Calculated properties

When a surface O atom (bonded to 2 Hf, and to Cu of the adsorbate; 0.7 Å below the adsorbate-free surface's top heavy atom) beside the adsorbed product of the step O-H* + Cu(hfac)(vtms) → O-Cu(vtms)* + Hhfac (vtms = vinyltrimethylsilane) on hydroxylated (1̄11) surface of monoclinic HfO₂ with 2.3 terminal and 2.3 bridging OH groups per nm² (coverage 0.76 per nm²) is calculated with r²SCAN+rVV10 (remark: the product may have lower forms), the shortest O-Hf bond distance is 2.03 Å, the largest bonded O–Hf distance is 2.06 Å and the d(O–Cu_ads) is 1.90 Å.

We ran RPBE//rev-vdW-DF2 on the reaction H2* + Cl* → HCl* + H* on Si-terminated tetragonal MoSi2(112) precovered with 8.1 Cl per nm² (1.24 nm² cell) (remark: the layer has a lower arrangement that the search missed; the surface itself rearranges; the layer rearranges into a lower form than its reference; may include a further rebuilding of the surface) and found that its transition-state energy relative to that on the clean surface, both referenced to the gas phase is 1.82 eV.